Computed values

Task: estimate the DFT-r2SCAN result for RbCrF6 (space group R-3) (bands: r2scan).
Answer: width W of the frontier d bands 0.21 eV, strongest hopping in the frontier d bands 0.030 eV and spread of the frontier d orbitals' levels 0.03 eV

Q: What does DFT-r2SCAN give for CsFeO2 (space group I-42d) (bands: r2scan)?
A: The width W of the frontier d bands is 3.54 eV, the strongest hopping in the frontier d bands is 0.576 eV and the spread of the frontier d orbitals' levels is 1.23 eV.

Q: What does DFT-PBEsol give for the chromium fluoride CrF₃ (space group No. 214)?
A: The width W of the frontier d bands is 0.73 eV, the strongest hopping in the frontier d bands is 0.150 eV and the spread of the frontier d orbitals' levels is 0.00 eV.

Task: estimate the DFT-r2SCAN result for V₄SeS₈I₄ (space group No. 129) (bands: r2scan).
Answer: width W of the frontier d bands 0.72 eV, strongest hopping in the frontier d bands 0.125 eV, dimensions in which the strong hoppings join the ions 2 and spread of the frontier d orbitals' levels 0.00 eV

Task: estimate the DFT-r2SCAN result for perovskite KCoF₃ (space group No. 221) (bands: r2scan).
Answer: width W of the frontier d bands 3.19 eV, strongest hopping in the frontier d bands 0.298 eV and spread of the frontier d orbitals' levels 1.76 eV

Q: What does DFT-PBEsol give for the barium copper oxide BaCuO₂ (space group No. 63)?
A: The width W of the frontier d bands is 0.91 eV, the strongest hopping in the frontier d bands is 0.078 eV and the spread of the frontier d orbitals' levels is 0.00 eV.

Q: What does DFT-PBEsol give for the copper fluoride CuF₂ (space group No. 141)?
A: The width W of the frontier d bands is 3.07 eV, the strongest hopping in the frontier d bands is 0.394 eV, the dimensions in which the strong hoppings join the ions is 2 and the spread of the frontier d orbitals' levels is 1.00 eV.

Task: estimate the DFT-r2SCAN result for RbTiCl4 (space group Cmc21) (bands: r2scan).
Answer: width W of the frontier d bands 0.74 eV, strongest hopping in the frontier d bands 0.111 eV, dimensions in which the strong hoppings join the ions 2 and spread of the frontier d orbitals' levels 0.13 eV